First-principles data

Ag14SnGe in Amm2 | HISS | density of states within about 0.4 eV of the Fermi level 0.246 states/eV per atom
Hf3 N5 Zr2 in Cm, V_Hf[0] (site 2 of 3), 30-atom cell | DFT-PBEsol | density of states within about 0.4 eV of the Fermi level 0.319 states/eV per atom
ScTa11Nb20C16 in P3m1 | r2SCAN-L | density of states within about 0.4 eV of the Fermi level 0.424 states/eV per atom
alpha-NbPd3, Sn_Pd (site 1 of 2), 1 in 27 | DFT-PBEsol | density of states within about 0.4 eV of the Fermi level 0.502 states/eV per atom
schreibersite (Fe2NiP) | DFT-PBEsol | density of states within about 0.4 eV of the Fermi level 0.806 states/eV per atom | spin polarisation near the Fermi level -21.93 % | largest spin moment on one atom 2.158 μB
Mo5Si3 in C2/c | vdW-DF3-opt2 | density of states within about 0.4 eV of the Fermi level 0.662 states/eV per atom
C3 Cr2 La2 in C2/m, Mo_Cr, 1 in 8 | DFT (LDA) | density of states within about 0.4 eV of the Fermi level 0.654 states/eV per atom
Nb2 Ru6 Ta1 Ti3 in P-3m1, V_Ru[0] (next to 4 Nb and 4 Ti), 36-atom cell | DFT (r2SCAN) | density of states within about 0.4 eV of the Fermi level 0.774 states/eV per atom
Ag16 Ca6 N1 in Im-3m, V_Ag[0] (6-fold site), 46-atom cell | DFT (LDA) | density of states within about 0.4 eV of the Fermi level 0.370 states/eV per atom
Fe6 Ni2 Pd1 Pt1 in P4mm | MVS | density of states within about 0.4 eV of the Fermi level 0.704 states/eV per atom | spin polarisation near the Fermi level -63.57 % | largest spin moment on one atom 3.116 μB
Ag7 Al3 Ca2 in P2/m | MS-B86bl | density of states within about 0.4 eV of the Fermi level 0.395 states/eV per atom
La8As3PSe4 in R-3m, neutral H interstitial, 32-atom cell | DFT (r2SCAN) | density of states within about 0.4 eV of the Fermi level 0.384 states/eV per atom
Au2 Ca1 Sn2 Sr1 in P-3m1 | hybrid DFT (HSE06) (remark: doubtful) | density of states within about 0.4 eV of the Fermi level 0.293 states/eV per atom
Cu3 La2 Si1 in P6_3/mmc | DFT-PBEsol | density of states within about 0.4 eV of the Fermi level 0.430 states/eV per atom | shear modulus (Hill average) 48.20 GPa | Young's modulus (Hill average) 122.9 GPa | elastic constant C11 147.7 GPa | elastic constant C12 64.19 GPa | elastic constant C13 54.75 GPa
Nb1 V1 W2 in F-43m, Fe_W (next to 4 V and 4 W), 12.5% Fe | HSE12 | density of states within about 0.4 eV of the Fermi level 0.508 states/eV per atom
La3 O3 Sn1 in P-1 | DFT (r2SCAN) (remark: doubtful) | density of states within about 0.4 eV of the Fermi level 0.208 states/eV per atom